First-principles data

Compound  Symmetry  Functional  Bulk modulus B [GPa]
La4Ir6O19  I23, No. 197  r2SCAN  137
CaMgZn  Amm2, No. 38  r2SCAN  38
CrGeSbO6  P-42_1m, No. 113  r²SCAN+U  221
Ba5Sb3H  I4/mcm  r2SCAN  26
Pt9Cu3B5  P-62m, No. 189  r2SCAN  248
Dy5Co19P12  P-62m, No. 189  r2SCAN  198
Ta2AuAl3  P6_3/mmc, No. 194  r2SCAN  179
L21 Ni2FeSi  -  r2SCAN  213
Ga2Se2S  Imm2, No. 44  r²SCAN+rVV10  38
hexagonal InGaO3  -  r2SCAN  198
BaNiO2  Cmcm, No. 63  r²SCAN+U  85
SrBi2W4O16  C2/c, No. 15  r²SCAN+rVV10  67
6H hexagonal perovskite Ba3Cr2MoO9  -  r2SCAN  141
Ru5ZnSi4  P4/mmm, No. 123  r2SCAN  246
MgMo2O4  Fd-3m  r²SCAN+U  158
Nb7Ru6B8  P6/m, No. 175  r2SCAN  291
DyThNi4  Pmmm  r2SCAN  117
Cu3PS4  Pmn2_1, No. 31  r2SCAN  88
ZnSnSbP  I2_12_12_1, No. 24  r²SCAN+rVV10  60
K2Mg3F8  C2/m, No. 12  r2SCAN  49
In2Ti2O7  C2/m, No. 12  r2SCAN  142
RbKS  F-43m, No. 216  r²SCAN+rVV10  20
Ba3Al2O5F2  I4/mmm, No. 139  r2SCAN  107
RhAl2  Fd-3m, No. 227  r2SCAN  142